## Ba12In3O4 (Im-3)
r²SCAN+rVV10 results
particle elongation (Gibbs–Wulff construction): 1
equilibrium crystal shape (ECS) flatness: 1
weighted surface energy γ̄ (Wulff shape): 0.533 J/m2
5 nm particle formation energy: -1.269 eV atom⁻¹
Wulff shape sphericity Ψ: 0.96

## SrZn3Ga (I4mm)
r2SCAN meta-GGA results
particle elongation (Gibbs–Wulff construction): 1
equilibrium crystal shape (ECS) flatness: 1.11
area fraction of the dominant facet family in the Wulff shape: 51 %
weighted surface energy γ̄ (Wulff shape): 0.884 J/m2
5 nm particle formation energy: -0.193 eV atom⁻¹
Wulff shape sphericity Ψ: 0.95